Calculated properties

Crystal, Symmetry, System, Theory, Remark, Result
SrCuTeF, P4/nmm, -, DFT (PBEsol), doubtful: the cell is unstable against strain in DFT, elastic modulus C11 116.9 GPa; elastic modulus C12 28.95 GPa; elastic modulus C13 44.90 GPa; elastic modulus C33 65.66 GPa; elastic modulus C44 -233.3 GPa
MgPbTe4Zn2, #156, -, PET-MAD-S 1.6 (machine-learned potential), -, elastic modulus C11 55.36 GPa; elastic modulus C12 24.21 GPa; elastic modulus C13 24.23 GPa; elastic modulus C33 66.36 GPa; elastic modulus C44 -38.58 GPa
Pb3S4Zn, #166, -, DFT (PBEsol), -, elastic modulus C11 71.77 GPa; elastic modulus C12 70.71 GPa; elastic modulus C13 53.42 GPa; elastic modulus C33 100.6 GPa; elastic modulus C44 30.16 GPa
MoCo3Si5, P3m1, on the lattice of MoPt3Si5, PET-OMat-S (machine-learned potential), -, elastic modulus C11 153.6 GPa; elastic modulus C12 30.00 GPa; elastic modulus C13 13.74 GPa; elastic modulus C33 105.5 GPa; elastic modulus C44 -27.01 GPa
Ag2Ca3Ga, #123, -, HSE06 hybrid DFT, doubtful, elastic modulus C11 53.36 GPa; elastic modulus C12 23.37 GPa; elastic modulus C33 52.14 GPa
FeIr2Ga, Fm-3m, at 6 GPa, SevenNet-0 (machine-learned potential), -, elastic modulus C11 197.3 GPa; elastic modulus C12 252.6 GPa; elastic modulus C44 -6.24 GPa
NpRu2Ge2, I4/mmm, -, SevenNet-l3i5 (machine-learned potential), -, elastic modulus C11 114.9 GPa; elastic modulus C12 189.6 GPa; elastic modulus C13 90.07 GPa; elastic modulus C33 184.9 GPa; elastic modulus C44 6.78 GPa
Al2LaLi3, #191, -, HSE06 hybrid DFT, doubtful: the cell is unstable against strain in DFT, elastic modulus C11 13.06 GPa; elastic modulus C12 89.44 GPa; elastic modulus C13 9.46 GPa; elastic modulus C33 74.39 GPa; elastic modulus C44 29.41 GPa
CrLa2MgO6, #148, -, DFT (PBEsol), doubtful: the cell is unstable against strain in DFT, elastic modulus C11 204.2 GPa; elastic modulus C12 201.3 GPa; elastic modulus C13 104.4 GPa; elastic modulus C33 292.9 GPa; elastic modulus C44 14.96 GPa
Cu3Pd2, #139, -, EAM (force field), doubtful: it relaxed to a cell whose proportions differ from the given one's by over 8%, elastic modulus C11 133.7 GPa; elastic modulus C12 157.6 GPa; elastic modulus C13 137.4 GPa; elastic modulus C33 172.6 GPa; elastic modulus C44 68.34 GPa
As4GeS8, #216, -, PET-OMat-S (machine-learned potential), -, elastic modulus C11 35.25 GPa; elastic modulus C12 38.75 GPa; elastic modulus C44 9.93 GPa
Sc4Te3Ti, #221, -, GAM, doubtful, elastic modulus C11 116.4 GPa; elastic modulus C12 17.92 GPa; elastic modulus C44 -2.50 GPa; largest single-site spin moment (m_max) 1.872 μ_B
Co3Ni3W2, #155, -, EAM (force field), -, elastic modulus C11 232.4 GPa; elastic modulus C12 182.1 GPa; elastic modulus C13 133.2 GPa; elastic modulus C33 252.8 GPa; elastic modulus C44 41.28 GPa
CaCu2Te2, #164, -, SevenNet-0 (machine-learned potential), doubtful: the cell is unstable against strain in DFT, elastic modulus C11 72.85 GPa; elastic modulus C12 46.45 GPa; elastic modulus C13 45.45 GPa; elastic modulus C33 73.55 GPa; elastic modulus C44 -49.14 GPa
FeInNZn2, #123, -, PET-OMat-S (machine-learned potential), not the ground state, elastic modulus C11 68.40 GPa; elastic modulus C12 64.59 GPa; elastic modulus C13 92.61 GPa; elastic modulus C33 205.5 GPa; elastic modulus C44 -1.63 GPa
BiOSe, #139, -, MACE-MPA-0 (machine-learned potential), -, elastic modulus C11 118.2 GPa; elastic modulus C12 76.70 GPa; elastic modulus C13 48.30 GPa; elastic modulus C33 127.0 GPa; elastic modulus C44 -1.80 GPa
InN, P-6m2, -, DFT (PBEsol), doubtful: the cell is unstable against strain in DFT, elastic modulus C11 284.9 GPa; elastic modulus C12 103.3 GPa; elastic modulus C13 36.13 GPa; elastic modulus C33 495.3 GPa; elastic modulus C44 -34.17 GPa
Cu3NiV12, #139, -, DFT (PBEsol), doubtful: the cell is unstable against strain in DFT, elastic modulus C11 286.9 GPa; elastic modulus C12 152.7 GPa; elastic modulus C13 138.6 GPa; elastic modulus C33 332.1 GPa; elastic modulus C44 83.30 GPa
BaBiCdH, #129, -, DFT (PBEsol), -, elastic modulus C11 79.93 GPa; elastic modulus C12 21.03 GPa; elastic modulus C13 25.57 GPa; elastic modulus C33 38.61 GPa; Poisson's ratio (Voigt–Reuss–Hill average) 0.286; longitudinal sound speed in the polycrystalline material 2.809 km/s
AlCoCuTi, #216, -, EAM (force field), -, elastic modulus C11 93.64 GPa; elastic modulus C12 104.9 GPa; elastic modulus C44 62.58 GPa
Au2Cu3, #139, -, EAM (force field), -, elastic modulus C11 115.3 GPa; elastic modulus C12 129.4 GPa; elastic modulus C13 126.0 GPa; elastic modulus C33 133.3 GPa; elastic modulus C44 71.52 GPa
Lu2C, R-3m, -, CHGNet 0.3.0 (machine-learned potential), -, elastic modulus C11 91.23 GPa; elastic modulus C12 39.61 GPa; elastic modulus C13 15.92 GPa; elastic modulus C33 32.31 GPa; elastic modulus C44 -1.56 GPa
Cu3SbSn2, #123, -, PET-OMAD-S (machine-learned potential), -, elastic modulus C11 90.24 GPa; elastic modulus C12 80.55 GPa; elastic modulus C13 78.68 GPa; elastic modulus C33 90.31 GPa; elastic modulus C44 1.26 GPa
NbCrF6, P4/mmm, -, PET-OMat-S (machine-learned potential), -, elastic modulus C11 77.20 GPa; elastic modulus C12 64.61 GPa; elastic modulus C13 11.17 GPa; elastic modulus C33 231.4 GPa; elastic modulus C44 9.88 GPa